{"formula": "iodine", "sg": "P2/c, No. 13", "case": "+1% equibiaxial strain in (001)", "xc": "rVV10", "energy relative to the unstrained cell [meV/atom]": 0.277, "mean in-plane stress, positive in tension [GPa]": 0.104}